Calculated properties

With TASK, we obtain for interstitial O near the monoclinic HfO₂(001)/amorphous SiO₂ interface (2.1 Å into the monoclinic HfO2 from interface 1, bonded to 1 O at charge +2, bonded to 1 Hf + 2 Si at charge -2) (remark: one site in one model; includes a wider rearrangement of the stack; the defect moves or rebonds away from this site; not converged with the cell's size; its depth differs with its charge; the same calculation in HSE06 missed its lab check) a defect level (+2/0) measured from the valence band edge of monoclinic HfO₂ of 1.70 eV.
With HSE06 on r²SCAN geometries, we obtain for a Ga atom (bonded to 4 O; 3.07 Å from the defect) at interstitial H (charge -1; as H on metal; nearest metals In at 1.7 Å, Ga at 2.3 Å, Ga at 2.7 Å, Ga at 2.9 Å and Ga at 3.0 Å) in amorphous In-Ga-O with In:Ga = 1:5 (remark: such values missed their lab check; a learned potential made the glass; usually not the lowest form at this charge; includes a lasting rearrangement of the glass) a NQCC C_Q for Ga-71 of 22.2 MHz.
With r²SCAN+rVV10, we obtain for W(110) precovered with 0.5 ML O in threefold hollow sites (2×1), with 10.6 F/nm² then adsorbed (1.13 nm² surface cell) (remark: a rebuilt layer, which a real surface needn't reach; from a provisional projection) a mean F-W ICOHP for added F bonded to 1 W of -6.81 eV and a mean F-W bond order (ICOBI) for added F bonded to 1 W of 0.81.
With HSE06 (relaxed in HSE06), we obtain for interstitial H in amorphous In2O3 (in cells of 150 atoms) (150-atom sample no. 1, Fermi level at the conduction band minimum, against ½H2) (remark: a learned potential made the glass; not checked against measurements) a ΔE_f of the most stable configuration among the sites, q = +1 of -1.70 eV and a lowest formation energy over sites at charge -1, considering only hydride configurations at -1 of 1.24 eV.
Calculations on gaseous Co(EtCp)2 (name: bis(ethylcyclopentadienyl)cobalt) with binary-encounter-Bethe (BEB) theory on G0W0 levels//ωB97X-D3(BJ) (remark: not checked against measurements) yield a σ_ion (total, electron impact, 50 eV) of 38.3 Å², a σ_ion (total, electron impact, 70 eV) of 40.6 Å², a σ_ion (total, electron impact, 100 eV) of 39.7 Å², a σ_ion (total, electron impact, 200 eV) of 32.1 Å², a σ_ion (total, electron impact, 500 eV) of 19.3 Å² and a σ_ion (total, electron impact, 1000 eV) of 11.8 Å².
With r²SCAN+rVV10, we obtain for a rocksalt (RS) ZnO supercell with 8.33 substitutional Na atoms per 100 cation sites and 4.17 compensating vacancies per 100 O sites (zero pressure, one Zn₄₄Na₄O₄₆ SQS) (remark: this method missed its lab check) an energy difference from the wurtzite phase, E − E_wurtzite of 65.1 meV per formula unit.
With DFT (r2SCAN), we obtain for the (Nᵢ + V(Rh)) complex in rhodium [Fm3̄m] a relaxation volume in a 216-site supercell of 2.9 Å3, a d_min(defect–Rh) of 1.96 Å, a N–vacancy-centre distance of 1.91 Å and a net atomic charge of the N defect atom from Bader analysis of -0.85 e.
With hybrid DFT (HSE06), we obtain for the (Te(Si) + Zn(Si)) complex in diamond cubic silicon [Fd3̄m] (most stable geometry for each charge state) a ΔE_f (q = 0) at a hydrostatic volume change ΔV/V_0 = -1.5% of 131 meV, a ΔE_f (q = 0) at a hydrostatic volume change ΔV/V_0 = +1.5% of -130 meV, a ΔE_f at -2% biaxial strain in the (001) plane, lowest-energy defect orientation, q = 0 of 209 meV, a ΔE_f at +2% biaxial strain in the (001) plane, lowest-energy defect orientation, q = 0 of -230 meV, a ΔE_form (-1% strain, uniaxial stress ∥ [110], q = 0, most stable orientation) of 43 meV and a ΔE_form (+1% strain, uniaxial stress ∥ [110], q = 0, most stable orientation) of -58 meV.
Calculations on the F-O pair (both atoms off-center substitutionals on Ir sites) in iridium [Fm3̄m] (108-atom supercell, d(F–O) = 2.22 Å, site separation 2.72 Å, no common host neighbours, F coordinated by 3 Ir, O by 2 Ir) with PBEsol on rescaled r²SCAN geometries (remark: the same calculation in r2SCAN missed its lab check on indium's pairs in Cu and Ag; may include binding to the vacancies beside the guests; the interaction reaches far, so further shells and periodic images may matter) yield a binding energy (positive for attraction) of 0.623 eV.
Calculations on a free-standing (001) nanofilm (thickness 1.79 nm) of platinum silicide [Pnma] (slab of 24 atomic layers cleaved to leave Si 0.66 Å above the underlying Pt plane on each face) with DFT (r2SCAN) yield a separation of atomic planes 1 and 2 from the top after relaxation of 0.882 Å, a separation of atomic planes 2 and 3 from the top after relaxation of 0.409 Å and a separation of atomic planes 3 and 4 from the top after relaxation of 0.583 Å.
Calculations on an F atom (bonded to Ta; F-Ta 1.87 Å) of intact adsorbed TaF5 on pristine RuAl(110) (adsorbate coverage of 1.00 per nm²) with RPBE ΔSCF on r²SCAN+rVV10 geometries (remark: not checked against measurements) yield a ΔE_B(F 1s) + Φ(adsorbate-free surface), relative to the average over 5 F bonded to Ta in gaseous TaF₅ of -3.57 eV.
With ωB97M-V//r²SCAN+rVV10, we obtain for atomic N adsorbed on α-quartz SiO2(0001) with 9.7 F per nm² (0.70 adsorbates per nm²) (remark: not checked against measurements; at best metastable, as a reacted form is lower in r2SCAN+rVV10) an electronic adsorption energy ΔE_ads, exothermic negative of -0.07 eV and an E_ads (vs. ½ N₂) of 4.94 eV.
With binary-encounter-Bethe (BEB) theory on Hartree-Fock orbitals with an ωB97M-V threshold, we obtain for gaseous [AlF3]2 (name: aluminium trifluoride dimer) (remark: this method missed its lab check; its ionization threshold is unsure) a peak electron-impact TICS of 9.11 Å².
Calculations on ferroelectric orthorhombic (Pca2_1) Hf₀.₅Zr₀.₅O₂(111) sandwiched between short-circuited Pt(111) electrodes (8 cation layers thick, ordered alloy, fcc Pt strained to match the film, abrupt interfaces, single domain, polarization relative to cubic fluorite) with LDA on r²SCAN+rVV10 geometries (remark: not checked against measurements; an electrode reconstructed) yield an E_z in the film (+z along the out-of-plane polarization) of -0.1 MV/cm.
Calculations on monoclinic Hf₀.₅Zr₀.₅O₂, space group P21/c, doped with terbium (18.8% of cation sites) and containing 4.69% compensating oxygen vacancies (zero pressure, one Hf₁₃Zr₁₃Tb₆O₆₁ SQS) with r²SCAN+rVV10 (remark: not checked against measurements) yield an ε_∞ (mean) of 4.54.
With optB88-vdW//rev-vdW-DF2, we obtain for Si₂Cl₆* → 2 SiCl₃* over Si-terminated CoSi₂(111) bearing 3.6 CO per nm² (surface cell area 1.12 nm²) (remark: the same calculation in rev-vdW-DF2 missed its lab check on clean surfaces' barriers; only an estimate, as no saddle converged; the clean surface's value is doubtful) a coverage-induced shift of the transition-state energy from its clean-surface value, both relative to the gas phase of -0.80 eV.
With r²SCAN+rVV10//rev-vdW-DF2, we obtain for the reaction Cu(acac)2* + H* → Cu(acac)* + Hacac* on Al-terminated θ-CuAl2(001) (Hacac: acetylacetone (enol), acac: acetylacetonate) (remark: this method puts whole depositions too far uphill; the surface itself rearranges) a Δ_rE for separately adsorbed species of -0.49 eV.
Calculations on Ag on Ga's site in zinc-blende GaAs [F-43m] (net spin 2 μB at charge 0 and 1 μB at charge -1) with hybrid DFT (HSE06) (remark: such values missed their lab check) yield a reorganization energy in charge state 0, from the optimized geometry of charge state -1 of 0.09 eV, a dimensionless Huang–Rhys coupling constant S for the defect relaxing in charge state 0 from its charge -1 geometry of 6.4, an effective mode energy in charge state 0, one-dimensional 0/-1 configuration coordinate of 12 meV, a reorganization energy in charge state -1, from the optimized geometry of charge state 0 of 0.10 eV, a dimensionless Huang–Rhys coupling constant S for the defect relaxing in charge state -1 from its charge 0 geometry of 7.0 and an effective mode energy in charge state -1, one-dimensional 0/-1 configuration coordinate of 13 meV.
Calculations on Re_6/C54-TiSi₂(001) (bare) (most favorable lying-down configuration) with r²SCAN+rVV10 (remark: the thin slab distorts; the surface is metastable, as it has a lower form) yield a closest Re···Re contact within the cluster of 2.38 Å, a shortest adsorbate–Si(surface) distance of 2.36 Å, a net Bader charge of the cluster of -2.70 e, a total Hirshfeld spin moment of the cluster of 0.4 Bohr magnetons and an adhesion energy relative to the free cluster frozen in its supported geometry (positive = bound) of 19.88 eV.
With rev-vdW-DF2//r²SCAN+rVV10, we obtain for the removal of one surface atom as AlF3(g) on AlN(0001) (0.75 ML OH and 0.25 ML H₂O filling the Al top sites) + 4.0 HF adsorbed per nm² (1.00 nm² surface cell) (remark: not checked against measurements; a rebuilt layer, which a real surface needn't reach; an upper bound; the polar slab has an unscreened field; the starting surface has a lower form) an E_rem, lowest value among the sites found, any ligands sourced from the surface of 5.75 eV.
Calculations on an O atom (bonded to 1 Ga and 3 Zn; 3.59 Å from the defect) at interstitial H (charge -1; as a hydroxyl; nearest metals Zn at 2.4 Å, Ga at 2.4 Å, Zn at 2.5 Å, Zn at 2.7 Å and Zn at 2.7 Å) in amorphous Ga-Zn-O with Ga:Zn = 1:5 with DFT (r2SCAN) (remark: not checked against measurements; a learned potential made the glass; metals trap two of the electrons, and in HSE06 such forms are almost never as stable as charge +1; includes a lasting rearrangement of the glass; without the cell's charged background, about 0.2 eV higher per unit of positive charge; with the core hole its sign may differ) yield an initial-state O 1s core-level binding energy shift relative to the O average in the defect-free film of 0.36 eV and a defect-induced initial-state shift in the O 1s binding energy of the same atom of 0.17 eV.
With DFT (r2SCAN), we obtain for an N vacancy with added H near the interface of Al2O3 on GaN(0001) (0.9 Å into the GaN from interface 2, the N face, (000-1), of GaN against Al2O3) (remark: one site in one model; the passivant doesn't stay bonded at the defect; this method missed its lab check) a r(N-H) at charge +2 of 1.022 Å, a harmonic N-H stretch wavenumber, charge state +2 of 3360 cm⁻¹, an anharmonic N-H stretch wavenumber, charge state +2 of 3178 cm⁻¹, a harmonic vibrational frequency of the N-D stretch, charge +2 of 2455 cm⁻¹ and an anharmonic N-D stretch wavenumber at charge state +2 of 2358 cm⁻¹.
With r²SCAN ΔSCF on r²SCAN+rVV10 geometries, we obtain for an O atom (bonded to C, and to Hf of the surface; accepting an H bond from O) of intact adsorbed hexafluoroacetylacetone (enol) on amorphous HfO₂ with 6.7 F atoms/nm² (adsorbate coverage of 0.84 per nm²) (remark: not checked against measurements; one small patch, and a learned potential made the glass; the surface is metastable, as it has a lower form; a bond of the surface opens) an O 1s chemical shift relative to O bonded to C in gas-phase Hhfac of -1.70 eV, an initial-state part of the O 1s shift (relative to O bonded to C in gaseous Hhfac) of -0.55 eV and a final-state relaxation contribution to the O 1s core-level shift, referenced to O bonded to C in the free Hhfac molecule of -1.15 eV.
With hybrid DFT (HSE06), we obtain for a Si vacancy with 2 N in place of 2 C beside it near the interface of nitrided SiO2 on the polar faces of 4H-SiC (3.2 Å from interface 1 into the 4H-SiC, Si-face (0001) 4H-SiC in contact with nitrided SiO₂) (remark: one site in one model; a broken-symmetry spin state) a total spin moment in charge state 0 of 0.00 Bohr magnetons and a max. Hirshfeld spin per atom (C, q = 0) of -0.60 Bohr magnetons.
Calculations on the reaction H(g) + CH3* → CH4(g) (abstraction by a radical) at a surface Si atom at a step's edge on otherwise H-passivated 4H-SiC(0001̄) surface with bilayer-high steps (neighbouring Si capped by H, 2.62 nm² simulation cell) with r²SCAN+rVV10 (remark: this method missed its lab check on barriers) yield an activation barrier relative to the adsorbed state of 0.79 eV, a TS energy vs. separated reactants of 0.70 eV, a reverse activation energy from the adsorbed products of 1.97 eV and an overall reaction barrier, maximum energy rise from any state to a subsequent state, including product desorption of 0.79 eV.
Calculations on a threefold-coordinated Ga atom with one dangling bond and three As neighbours, near the interface between HfO₂ and GaAs(110) (1.0 Å into the GaAs from interface 2, the lower (110) face of GaAs against HfO2, total charge 0, reaction: Ga• + H2O → Ga-OH + H) with HISS (remark: one path at one site in one model; the dangling bond's spin starts on another atom; the released atom ends up bonded, not free; not checked against measurements) yield a reverse barrier of 1.13 eV.
Calculations on zirconium nitride [Fm3̄m] ([111] tensile test at a constant confining pressure of 4 GPa, other stresses relaxed, stress and strain measured from the hydrostatically compressed state) with DFT (r2SCAN) (remark: past the first instability in r2SCAN) yield a [11̄0] lateral strain at a longitudinal tensile strain of 22.5% of -4.1 %, a [11̄0] lateral strain at a longitudinal tensile strain of 25% of -4.3 %, a [11̄0] lateral strain at a longitudinal tensile strain of 27.5% of -4.4 %, a [11̄0] lateral strain at a longitudinal tensile strain of 30% of -4.5 %, a [11̄0] lateral strain at a longitudinal tensile strain of 32.5% of -4.6 % and a [11̄0] lateral strain at a longitudinal tensile strain of 35% of -4.7 %.
Calculations on the (V(La) + Hᵢ) complex in rhombohedral lanthanum aluminate [R3̄c] (charge -2, C2 symmetry, local vibrational mode: the highest of 2, mainly a stretch of O-H) with RPBE at r²SCAN's lattice yield a harmonic frequency of 3632 cm⁻¹.
With hybrid DFT (HSE06), we obtain for the Pd(Ba) defect in tetragonal barium titanate (remark: the perfect host is probably unstable at 0 K; less sure for a partly filled d or f shell; a charge may not be stable; the host's gap is unsure) a (-/2-) double acceptor level above the valence band of 3.19 eV and a (-/2-) double acceptor level below the conduction band of 0.16 eV.
With r²SCAN-D4/SMD//B3LYP-D4, we obtain for the aqueous cleavage of the Si-H bond of Si(OSiH3)2(SiH3)-H (a cluster model of silicon's native oxide) by HF2⁻ (3 further explicit waters, etchant at 1 mol/L, associative path) (remark: this method missed its lab check) a ΔG‡(TS1) vs. separated reactants (Si–F formation + H transfer, 25 °C) of 48.9 kJ mol⁻¹, a Gibbs free energy change for forming the intermediate adduct from the separated reactants at 25 °C of 30.8 kJ mol⁻¹ and a Gibbs free energy ΔG at 25 °C of the second transition state, in which the Si–H bond breaks and hydrogen is transferred, referenced to infinitely separated reactants of 48.2 kJ mol⁻¹.
With rev-vdW-DF2, we obtain for Ni(tmeda)Cl2 adsorbed on Al-terminated Ni2Al3(10-11) (tmeda: tetramethylethylenediamine) (remark: this method missed its lab check) an adsorbate binding energy (negative = attractive) of -4.91 eV and an E_form (ref. Ni(s), CH₄(g), NH₃(g), HCl(g), H₂(g)) of 0.19 eV.
Calculations on an O atom (bonded to 2 Hf at 2.03 to 2.17 Å and 1 Ti at 2.15 Å; bonded to the added Ti; 4.3 Å into the amorphous HfO2 from the electrode's outer plane) at Ti on Hf's site (2.1 Å into the amorphous HfO2 from the electrode's outer plane) in a stack of TiN(001)/amorphous HfO₂/TiN(001) with DFT (r2SCAN) (remark: one small model of the interface; the stack has a lower, rebuilt form) yield a net atomic charge of O from Bader analysis of the ground state of -1.35 e and a number of extra electrons on the core-ionised atom in bands within approximately 1 eV of the Fermi level of 0.00.